[HSE12] Sn5S6Se4, As_S defect (site 2 of 3) in a sheet, sublattice concentration 1/12: calculated widest DOS gap near the Fermi level EF = 1.387 eV, calculated gap between the highest occupied and lowest unoccupied levels = 0.000 eV
[HSE] B4P2AsSb in #25: calculated widest DOS gap near the Fermi level EF = 1.320 eV, calculated gap between the highest occupied and lowest unoccupied levels = 1.320 eV
[r²SCAN] YSc4In2N7 in C2/m, Hf substituting for Sc (site 2 of 2), 1 in 8: calculated widest DOS gap near the Fermi level EF = 1.168 eV, calculated gap between the highest occupied and lowest unoccupied levels = 0.000 eV
[HSE] B5N3As2 in #8: calculated widest DOS gap near the Fermi level EF = 0.728 eV, calculated gap between the highest occupied and lowest unoccupied levels = 0.728 eV
[r²SCANh] BaV3O8 in #11, Mn_V defect (site 1 of 3), sublattice concentration 1/12 (remark: doubtful): calculated widest DOS gap near the Fermi level EF = 0.817 eV
[HSE] Zn8BS9 in #8, mid pair: calculated widest DOS gap near the Fermi level EF = 3.254 eV, calculated gap between the highest occupied and lowest unoccupied levels = 0.000 eV
[HSE] KGdPdO3 in #12, Pd_i^{0} defect, 36 atoms/cell: calculated widest DOS gap near the Fermi level EF = 1.438 eV, calculated gap between the highest occupied and lowest unoccupied levels = 1.438 eV, M_tot per cell = 42 μB, maximum atom-resolved spin moment = 6.932 μB
[r²SCAN] As2Se3 in #12, Mn_As defect (6-fold site), sublattice concentration 1/12: calculated widest DOS gap near the Fermi level EF = 0.317 eV, calculated gap between the highest occupied and lowest unoccupied levels = 0.137 eV; vs experimental value: undoped As2Se3 (amorphous): optical gap = 1.75 eV (approximate)
[DD-r²SCANH] LaSc2BiO6 in #25, F_i^{0} defect, 30 atoms/cell: calculated widest DOS gap near the Fermi level EF = 3.102 eV, calculated gap between the highest occupied and lowest unoccupied levels = 1.786 eV, M_tot per cell = 1 μB, maximum atom-resolved spin moment = 0.182 μB
[DD-RSH-CAM] GeSbF5 in #1: calculated widest DOS gap near the Fermi level EF = 7.316 eV, calculated gap between the highest occupied and lowest unoccupied levels = 7.316 eV
[HSE] Cu6Zn3Sn3S8Se4 in #8: calculated widest DOS gap near the Fermi level EF = 1.025 eV, calculated gap between the highest occupied and lowest unoccupied levels = 1.025 eV
[HSE] wurtzite SiC, Ge_Si defect, sublattice concentration 1/24: calculated widest DOS gap near the Fermi level EF = 3.189 eV, calculated gap between the highest occupied and lowest unoccupied levels = 3.189 eV; vs experimental value: undoped SiC (2H, P63mc): band gap = 3.2 eV
[HSE] InGa3Sb4 in P3m1, Al substituting for In, 1 in 4: calculated widest DOS gap near the Fermi level EF = 0.445 eV, calculated gap between the highest occupied and lowest unoccupied levels = 0.445 eV; vs experimental value: undoped Ga0.75In0.25Sb (alloy, F-43m): band gap = 0.5 eV (polycrystal, 300 K, electrical and optical)
[RS-DDH] NiBF5 in C2/c, S substituting for F (site 1 of 3), 1 in 20 (remark: not the ground state): calculated widest DOS gap near the Fermi level EF = 4.776 eV, calculated gap between the highest occupied and lowest unoccupied levels = 4.776 eV, M_tot per cell = 9 μB, maximum atom-resolved spin moment = 1.817 μB
[evGW0@r²SCAN] kesterite Cu2ZnSnS4, Ge_Zn defect, sublattice concentration 1/4 (remark: doubtful: the step to a band edge, which was taken from another method's bands, may not hold here): calculated widest DOS gap near the Fermi level EF = 0.500 eV, calculated gap between the highest occupied and lowest unoccupied levels = 0.500 eV
[rev-vdW-DF2] MgCd5S5Se in #156, I_Se defect, sublattice concentration 1/4: calculated widest DOS gap near the Fermi level EF = 1.024 eV, calculated gap between the highest occupied and lowest unoccupied levels = 0.000 eV